Calculated properties

[r²SCAN+rVV10] Bi3SbSe6 [P21/m, no. 11]: bulk modulus = 31 GPa